Computed values

With DFT-LDA, we obtain for V$_3$CuN (space group No. 221) a Poisson's ratio (Hill average) of 0.322, a longitudinal speed of sound in a polycrystal of 7.521 km/s, a transverse speed of sound in a polycrystal of 3.856 km/s and an elastic Debye temperature of 575.7 K.